Within DFT (r2SCAN), intermetallic TaPtGa (F-43m) is found to have an rms vibrational amplitude of tantalum along a single axis at T = 0 K of 0.027 Å, an rms vibrational amplitude of platinum along a single axis at T = 0 K of 0.027 Å and an rms vibrational amplitude of gallium along a single axis at T = 0 K of 0.038 Å.
Within DFT (r2SCAN), CaO3S (P2_1/c) is found to have an rms vibrational amplitude of calcium along a single axis at T = 0 K of 0.049 Å, an rms vibrational amplitude of sulfur along a single axis at T = 0 K of 0.044 Å and an rms vibrational amplitude of oxygen along a single axis at T = 0 K of 0.062 Å.
Within DFT (r2SCAN), G-phase Al12Mn is found to have an rms vibrational amplitude of manganese along a single axis at T = 0 K of 0.039 Å and an rms vibrational amplitude of aluminum along a single axis at T = 0 K of 0.054 Å.
intermetallic ScZr2 (Cmcm) was studied in DFT (r2SCAN), where its rms vibrational amplitude of scandium along a single axis at T = 0 K equals 0.049 Å and its rms vibrational amplitude of zirconium along a single axis at T = 0 K equals 0.039 Å.
Within DFT (r2SCAN), intermetallic Cr3Pt (Pm-3n) is found to have an rms vibrational amplitude of chromium along a single axis at T = 0 K of 0.041 Å and an rms vibrational amplitude of platinum along a single axis at T = 0 K of 0.029 Å.
Within r2SCAN+rVV10, Cs3AuTe2 (R-3c) is found to have an rms vibrational amplitude of cesium along a single axis at T = 0 K of 0.059 Å, an rms vibrational amplitude of gold along a single axis at T = 0 K of 0.048 Å and an rms vibrational amplitude of tellurium along a single axis at T = 0 K of 0.053 Å.
Within r2SCAN+rVV10, B1 AsLa is found to have an rms vibrational amplitude of lanthanum along a single axis at T = 0 K of 0.035 Å and an rms vibrational amplitude of arsenic along a single axis at T = 0 K of 0.042 Å.
Mg3CdTe4 (P-4m2) was studied in r2SCAN+rVV10, where its rms vibrational amplitude of magnesium along a single axis at T = 0 K equals 0.064 Å, its rms vibrational amplitude of cadmium along a single axis at T = 0 K equals 0.049 Å and its rms vibrational amplitude of tellurium along a single axis at T = 0 K equals 0.044 Å.